According to HSE06 hybrid DFT, Ti4Ta4W3 (space group C2/m, No. 12) (remark: doubtful: it includes the strain energy of another functional's geometry) has an energy of formation of 0.00 eV per atom. At the DFT (PBEsol) level, neutral antisite magnesium on the barium sublattice (Mg_Ba) in BaMgAgGa (space group R3m, No. 160) (32 atoms per supercell) shows a density of states within about 0.4 eV of the Fermi level of 0.562 states/eV per atom. At the vdW-DF3-opt1 level, Pb5STe4 (space group R-3m, No. 166) (remark: doubtful) shows a mean electron mass of 0.13 electron masses. According to BLYP, a (100)-oriented Zr5NbC5 surface (space group C2/m, No. 12) (14.7 Å thin film) has a calculated band gap of 0.00 eV. At the DFT (PBEsol) level, the (100) surface of PdAu3In2 (space group C2/m) (11.9 Å film) shows a work function of 4.48 eV. At the HSE12s level, MgSc3Fe2 (space group P4/mmm, No. 123) shows a calculated band gap of 0.00 eV. At the r2SCAN+rVV10 level, a neutral Mo vacancy (site 3 of 3) in TaMo3S7Te (space group P3m1) (36-atom cell) (remark: doubtful: the average over energy may be far from the value at the Fermi level itself, and can even change the other way) shows a density of states within about 0.4 eV of the Fermi level of 0.355 states/eV per atom. According to HSE06 hybrid DFT, a substitutional silver impurity at the copper site (Ag_Cu) in η-carbide-type Ti4Cu2O (substitution level 1/8) has a density of states within about 0.4 eV of the Fermi level of 0.339 states/eV per atom, a spin polarisation near the Fermi level of -9.67 %, a net spin moment of the cell of 10.45 μB and a largest spin moment on one atom of 0.505 μB. According to HSE06 hybrid DFT, the (11-20) surface of GeC (space group P-6m2) (8.0 Å film) has a work function of 4.99 eV. According to r2SCAN meta-GGA, neutral oxygen in an interstitial position (O_i) in TiW (space group R3, No. 146) (32-atom supercell, W-rich conditions) has a defect formation energy of -3.04 eV. At the PET-OMat-S (machine-learned potential) level, a substitutional palladium impurity at the nickel site (Pd_Ni) (site 1 of 2) in HfTaNi6 (space group P-6m2, No. 187) (substitution level 1/18) shows a substitution energy of -0.06 eV. According to HSE06 hybrid DFT, a (10-11)-oriented MgCrO3 surface (space group R-3, No. 148) (8.2 Å thin film) has an electron affinity of 4.09 eV.